DFT results

1. Ti4GeN3 [P63/mmc], (10-13) surface: r²SCAN (remark: on the TiGeN side of (10−13), nearest to Ti) energy of dissociatively adsorbed H$_2$ with adjacent fragments, using the r²SCAN functional -2.64 eV